- cubic lead fluoride (space group Fm3̄m), -2.4% biaxial strain in the (001) plane: GW (G0W0 from PBE) computed minimum vertical band gap 6.429 eV [lab value: unstrained PbF2 (CaF2 type, Fm-3m): band gap 5.0 eV (approximate)]
- monoclinic Sn₃HfS₈ (space group P2/m), +1% biaxial strain in the (001) plane: PBE+D3(BJ) mean atomic volume 22.7 Å3/atom
- Na3AlCSe (space group Ima2), +2% biaxial strain in the (001) plane: GGA-PBEsol hole effective mass (harmonic mean over directions) 1.747 m0, energy relative to the unstrained structure 2.431 meV atom⁻¹, average of the two in-plane principal stresses (tension taken as positive) 1.038 GPa
- WZrS3Te (space group P-6m2), on the lattice of WMoS3Te: PBE+D3(BJ) computed bandgap 0.00 eV